YSi (Pm-3m) | SevenNet-0 (machine-learned potential) | ΔE<sub>f</sub> -0.61 eV per atom; vs measured: YSi (Cmcm): formation enthalpy = -135 kJ/mol, or -0.698 eV/atom (298 K)